First-principles data

We ran r2SCAN on a (301)-oriented TiTaVCo₃Ge₂Bi surface in Cm (without spin polarization) (remark: may be polar) and found that its surface energy is 2.03 J/m².

When SrCaNCl in Imma is calculated with r2SCAN+rVV10, the bulk modulus is 64 GPa.

When a (100)-oriented ordered LiIn₀.₅Ga₀.₅Te₂ surface in I4̄ is calculated with r2SCAN+rVV10, the surface energy is 0.54 J/m².

When BaZn3O4 in Ama2 is calculated with r2SCAN+rVV10, the ρ is 5.78 g/cm3 and the cohesive energy per atom is 4.25 eV per atom.

When KBa₂₃Co₇O₃₆(NO₄) in C2 is calculated with HSE06, the formation energy is -2.14 eV per atom.

When interstitial Cu in 24R-SiC is calculated with a hydrogen-like model (on r2SCAN's band mass) (remark: a hydrogen-like estimate), the donor ionization energy ΔED from the conduction band edge is 0.07 eV and the ionisation energy of the defect's deepest level with respect to the closer band edge is 0.07 eV.

We ran HSE06 on LuYAl₂O₆ in Pmn2₁ and found that its calculated band gap is 7.71 eV.

We ran r2SCAN+rVV10 on a (101̄1)-oriented PbLa₆HfO₁₂ surface in R3̄ (remark: about 0.7 eV more on a face of like energy) and found that its semi-local DFT ionization potential (IP) is 3.95 eV and its CBM depth below vacuum (semi-local functional) is 0.78 eV.

We ran r2SCAN on CuTiSe₂ in R3m and found that its ρ is 5.73 g/cm3, its E_compound − E_competing phases is 83 meV atom⁻¹, its cohesive energy per atom is 4.30 eV per atom and its electronic DOS g(EF) is 0.31 per eV per atom.

We ran r2SCAN+rVV10 on CsMgI₃ in P6₃/mmc and found that its cell volume per atom is 40.1 Å³ per atom.

When Ba₃Cu₂Ge₂ in Immm is calculated with r2SCAN+rVV10, the bulk modulus is 36 GPa.

We ran r2SCAN on RbBa₄Nb₁₁O₂₂ in P4/mmm and found that its formation energy is -2.81 eV per atom.

We ran r2SCAN+rVV10 on Na₃MgP₂O₆N in P2₁ (without spin polarization) and found that its formation energy is -2.35 eV per atom.

When Zr2Cu2As3 in R-3m is calculated with r2SCAN, the cell volume per atom is 18.1 Å³ per atom.

When In₄PbBi₃ in I4/mcm is calculated with r2SCAN+rVV10, the bulk modulus is 46 GPa.

We ran r2SCAN+rVV10 on PbVO₃Cl in Pnma and found that its cell volume per atom is 15.6 Å³ per atom.

When ordered GeTe₀.₅Se₀.₅ in R3m is calculated with r2SCAN, the ρ is 5.66 g/cm3, the E_compound − E_competing phases is 65 meV atom⁻¹ and the cohesive energy per atom is 3.22 eV per atom.

We ran r2SCAN on the (210) surface of CoPtP in Pnma (no spin) and found that its WF is 5.15 eV.

We ran r2SCAN+U on Mg₁₁Ni₂₄SnO₃₆ in Cmmm and found that its bulk modulus is 191 GPa.

When Cs₃Zn₃BiP₂ in Cmcm is calculated with LAK, the calculated band gap is 0.71 eV.

We ran rev-vdW-DF2 on Ta₂NbS₆ in C2/m and found that its cell volume per atom is 19.8 Å³ per atom.

We ran r2SCAN+rVV10 on Ti₆AgHg in Pm3̄ and found that its site magnetic moment (max.) is 0.36 μB, its magnetic polarization J is 0.00 T, its abs(P(EF)) is 0.00 % and its E(lowest non-FM order) − E(FM) is -6 meV per magnetic atom.

When Sn2GeF6 in P-1 is calculated with r2SCAN, the shear modulus of elasticity is 9 GPa and the Young's modulus is 22 GPa.

When a (011)-oriented Co₂Ir₃ surface in C2/m is calculated with r2SCAN, the surface energy is 2.49 J/m².